Calculated properties

compound, symmetry, case, functional, remark, result
unpassivated β-Si₃N₄ (101̄0) surface, -, "etch step *NH + HCl(g) → Cl (on 1 Si) + *NH-H (HCl splitting its H-Cl bond; once the site has reacted with 1 HCl), A_cell = 1.32 nm²", RPBE//r2SCAN+rVV10, not checked against measurements; other bonds change too, reaction energy (from the separated reactants to the product) -3.54 eV
monoclinic ZrO₂, -, "complex formed by an Al-for-Zr substitution and a La-for-Zr substitution, net charge -2 e", r2SCAN meta-GGA, "such values missed their lab check, which had only other elements", initial-state Zr 3d binding-energy shift from the perfect crystal (one atom 2.9 Å from the defect's centre) -0.68 eV; initial-state Zr 3d binding-energy shift from the perfect crystal (one atom 3.0 Å from the defect's centre) -0.39 eV
gallium nitride (GaN), "P6₃mc, #186", "Be substituting for Ga at an a-type threading edge dislocation (TED), Burgers vector 1/3⟨11-20⟩, line along [0001], glide plane (1-100), core structure: 8 ring, one defect per 10.4 Å of line", r2SCAN meta-GGA, -, "distance from Be to its nearest atom (at the core, charge -1) 1.59 Å; Löwdin charge of Be (at the core, charge -1) 1.58 e; distance of its best site from the core's centre (charge -1) 1.0 Å; excess Voronoi volume of its best site in the clean core (charge -1) 6.8 %"
α-AlF₃(112̄0) slab, -, "ligand transfer F* + AlCl(CH3)2 → Cl* + AlF(CH3)2, which hands Cl to a top Al atom (originally bonded to 5 F), 1.39 nm² slab cell", RPBE//r2SCAN+rVV10, not checked against measurements, "adsorption energy before reaction (negative if bound) -0.93 eV; reaction energy (from the separated reactants to the separated products) 0.16 eV; reaction energy (from the separated reactants to the adsorbed products, before desorption) -0.81 eV; desorption energy of the gaseous product 0.98 eV"
gas-phase protolysis Pt(MeCp)(CH3)2I + HI → Pt(MeCp)(CH3)I2 + CH4, -, -, PBE0-D3(BJ)//ωB97X-D3(BJ), the same calculation in ωB97M-V missed its lab check on transition metals' reaction enthalpies, reaction enthalpy at 298 K -106.7 kJ/mol
monolayer MoS₂ with an areal density of 8.6 nm⁻² of O substituted on the S sublattice, -, "recoil ejection of Mo from the surface, outward normal recoil of Mo (3 Mo-S, 3 Mo-O surface bonds, depth 1.63 Å below the top atom), cell area 1.40 nm², 0 K", RPBE on r2SCAN geometries, not checked against measurements, frozen-atom removal energy (to take neutral Mo far away with every atom frozen) 12.52 eV
Al(C₂H₅)₃ adsorbate on the Al termination of Al₃Ti(110) with an existing N(CH₃)₂ adlayer (2.9 N(CH₃)₂ nm⁻²), -, slab cell with a surface area of 1.4 nm², RPBE//rev-vdW-DF2, the same calculation in rev-vdW-DF2 missed its lab check on clean surfaces; it may split as it lands, adsorption energy (negative if bound) 0.97 eV
ZrSi2, Cmcm, "S migration by the interstitial mechanism, at rest S takes a site of Si and pushes that atom out, in the fastest direction, along [100], under 1 bar each of H2S and H2, as if the solution stayed dilute and no compound formed", r2SCAN+rVV10 + harmonic transition-state theory on rescaled r2SCAN geometries and vibrations, "not checked against measurements; one saddle of the network is mostly a move of host atoms, with an assumed prefactor", log10 of the permeability in atoms/(m s) (100 °C) -38.5; log10 of the permeability in atoms/(m s) (400 °C) -12.6; log10 of the permeability in atoms/(m s) (800 °C) -0.4
reaction Ru(dmbd)(CO)3* → Ru(CH3C(CH2)C(CH2)CH2)(CO)3* + H* on Al-terminated RuAl(100) precovered with 14.9 Al per nm², -, "1.61 nm² cell, dmbd: 2,3-dimethylbutadiene", RPBE//rev-vdW-DF2, "the surface itself rearranges; an adsorbed state may be short-lived; the barrier may be far too high, as the path may not begin at the reactant's lowest pose; the layer is metastable; DFT didn't follow the whole path; the reactant is unbound in this method, so this means little", activation barrier from the adsorbed reactant 1.41 eV
"fluorinated m-HfO₂(1̄11), F areal density 18.3 × 10¹⁴ cm⁻²", -, "reaction Hf(NMe2)2* + F* + HNMe2(g) → Hf(NMe2)3* + HF(g) at a top Hf atom (originally bonded to 6 F; already out on the surface, 6.3 Å from its lattice site), rebuilt surface, 1.31 nm² simulation cell", ωB97M-V//r2SCAN+rVV10, "not checked against measurements; includes a rearrangement of the surface; the last uptake includes an O atom's return to its site; the surface has many rebuilt forms, and lower ones may exist; the surface is metastable, as it has a lower form", reaction energy of the ligand's uptake 1.41 eV
"dried amorphous SiO2, with strained, exposed Si and 1.4 free OH per nm²", -, "intact adsorbed Sn(NMe2)4, coverage 0.69 per nm²", r2SCAN on r2SCAN+rVV10 geometries, "one small patch, and a learned potential made the glass; the surface is metastable, as it has a lower form", shift of the vacuum level by the adsorbate (relative to the adsorbate-free surface) -1.40 eV
Si, Fd-3m, "ordered alloy with In on 1 of 16 Si sites, neutral Si15In cell of symmetry F-43m", r2SCAN meta-GGA, good to about 1 Å³, volume change per In atom (from the pure host) 12.3 Å³
near-interface C_O with added H in a-SiO₂/a-InGaZnO₄ (model 2), -, 6.6 Å into the a-InGaZnO₄ from interface 1, HSE06 hybrid DFT, one site in one model; a metastable level; the glass itself may hold the carrier; the passivant doesn't stay bonded at the defect; the defect moves or rebonds away from this site; a nearby site is lower; a lower state of another sort isn't counted; includes a wider rearrangement of the stack; an unsure charge correction; its depth differs with its charge; this method missed its lab check, transition level above valence band of amorphous InGaZnO4 (+5/+4) 1.69 eV
reaction SiH₃Cl* → SiH₂Cl* + H* on Co/Si-terminated CoSi(100) precovered with 1.9 (Cp) per nm², -, slab cell with a surface area of 1.56 nm², r2SCAN+rVV10//rev-vdW-DF2, the same calculation in rev-vdW-DF2 missed its lab check on clean surfaces' barriers; the slab's lower magnetic state isn't used; the clean surface's value is doubtful; the clean surface's cell may differ in width, "energy of the transition state less that on the clean surface, both relative to the gas 0.03 eV"
the reaction Ru(cymene)(chd)* → Ru(cyclo[C(CH(CH3)2)CHCHC(CH2)CHCH])(chd)* + H* on Ru(0001) precovered with 5.7 CO per nm², -, "1.59 nm² cell, chd: 1,3-cyclohexadiene, cymene: p-cymene", harmonic transition-state theory on r2SCAN+rVV10//rev-vdW-DF2, "the same calculation in rev-vdW-DF2 missed its lab check on clean surfaces' barriers; may be too fast, as any rise to the separated fragments isn't counted", log10 of the forward rate constant in s⁻¹ (200 °C) 7.9; log10 of the forward rate constant in s⁻¹ (300 °C) 8.8; log10 of the forward rate constant in s⁻¹ (400 °C) 9.5
monoclinic HfO₂, -, "complex formed by a Si-for-Hf substitution and a H interstitial, total magnetic moment 1 μB for q = 0 and 0 μB for q = -1", HISS + one-dimensional multiphonon theory with HSE06 coupling, "one charge is never the lowest (negative U); one vibration describes it poorly; the host also self-traps holes; from an extrapolated curve; near or past the s-wave limit, so it only shows fast capture; such values missed their lab check badly, and real capture can be far faster", direct multiphonon capture cross-section at 300 K (hole capture at charge -1) 9.8e-14 cm²
alpha-quartz GeO₂, -, "complex formed by a P-for-Ge substitution and an Y-for-Ge substitution, net charge 0 e", r2SCAN meta-GGA, -, Bader charge of O (one atom 3.0 Å from the defect's centre) -1.46 e; Bader charge of O (one atom 3.4 Å from the defect's centre) -1.31 e; Bader charge of Ge (one atom 3.4 Å from the defect's centre) 2.53 e; Bader charge of Ge (one atom 3.9 Å from the defect's centre) 2.54 e; Bader charge of Ge (one atom 4.1 Å from the defect's centre) 2.48 e; Bader charge of Ge (one atom 4.3 Å from the defect's centre) 2.49 e
formation of cyclo[C(CH₃)CH₂CH₂CH₂CH₂]* and H* from cyclo[CH(CH₃)CH₂CH₂CH₂CH₂]* on the HfN(100) facet with Hf/N termination, -, -, RPBE//rev-vdW-DF2, -, energy of the transition state relative to the gas-phase reactant 2.26 eV
amorphous 2:1:3 indium-gallium-zinc oxide, -, "O atom (neighbours Zn at 2.05 Å (which has 4 O), Zn at 2.06 Å (4 O), In at 2.14 Å (6 O), In at 2.16 Å (6 O)), non-defective cell, melt-quench realization 4, spectrum broadened by 1 eV, photon energies calibrated using the experimental ZnO peak", r2SCAN with half a core hole, not checked against measurements; a learned potential made the glass, peak cross-section of the O K-edge absorption (1st of 3 peaks) 1.07 Mb; peak cross-section of the O K-edge absorption (2nd of 3 peaks) 1.08 Mb; peak cross-section of the O K-edge absorption (3rd of 3 peaks) 0.70 Mb
amorphous ternary oxide containing gallium and zinc in a mole ratio of 1 to 1, -, "O atom (bonded to 1 Ga and 3 Zn; 3.04 Å from the defect) at an O vacancy (charge 0; the missing O was bonded to 1 Ga and 2 Zn; nearest metals Zn at 1.4 Å, Ga at 1.7 Å, Zn at 1.9 Å, Ga at 3.1 Å and Ga at 3.4 Å)", r2SCAN meta-GGA, such values missed their lab check; a learned potential made the glass, quadrupole coupling C_Q of ¹⁷O 2.99 MHz; field-gradient asymmetry η 0.55
shorted metal-ferroelectric-metal structure of Pca2_1 Hf₀.₅Zr₀.₅O₂(001) with Mo(110) as top and bottom electrodes, -, "8 cation planes, ordered alloy film, bcc Mo strained in-plane to the film, monodomain with abrupt interfaces, P from cubic fluorite, top electrode's first atomic layer swapped entirely for Nb, up-polarized (toward the top interface)", LDA on r2SCAN+rVV10 geometries, not checked against measurements, shift of the top interface's electron barrier from the unmodified interface's -0.25 eV
(CH₃)₂NNH₂* → CH₃N(CH₂)NH₂* + H* on Ir(111) at a MeCp precoverage of 1.9 nm⁻², -, slab cell with a surface area of 1.61 nm², r2SCAN+rVV10//rev-vdW-DF2, the same calculation in rev-vdW-DF2 missed its lab check on clean surfaces' barriers; any barrier to entering the layer is left out, energy of the transition state relative to the gas-phase reactant -0.82 eV
amorphous ternary oxide containing indium and gallium in a mole ratio of 1 to 1, -, "O atom (of a hydroxyl; neighbours In at 2.22 Å (which has 5 O), In at 2.23 Å (5 O), In at 2.23 Å (6 O); H at 1.019 Å; 1.02 Å from the defect) at interstitial H (charge +1; as a hydroxyl; nearest metals Ga at 2.4 Å, In at 2.6 Å, In at 2.6 Å, In at 2.7 Å and In at 2.9 Å)", LAK ΔSCF on r2SCAN geometries, "a learned potential made the glass; without the cell's charged background, about 0.2 eV higher per unit of positive charge", core-level O 1s binding-energy shift (relative to its element's mean in the defect-free film) 1.54 eV
bare bixbyite In2O3(111), -, "surface O atom (bonded to In, and to Cl of the adsorbate; 0.8 Å above the adsorbate-free surface's top heavy atom) beside reacted ClF3 (split into ClF2 (on In and O) and F (on In)), coverage 0.56 per nm²", r2SCAN on r2SCAN+rVV10 geometries, other products may be lower, Bader charge of O (ground state) -0.86 e